YbCo6Ge6 (P6/mmm) | r2SCAN meta-GGA | reflectance (450 nm): 45 % | reflectance (550 nm): 46 % | reflectance (633 nm): 49 % | reflectance (650 nm): 50 %
LaZnCl5 (C2/c) | r2SCAN+rVV10 | field gradient Vzz (La): 4.18 ×10²¹ V/m² | field gradient's asymmetry (La): 0.56 | quadrupole coupling size (La): 20.8 MHz | highest NQR line (La): 4.31 MHz | field gradient Vzz (Zn): -1.11 ×10²¹ V/m² | field gradient's asymmetry (Zn): 0.35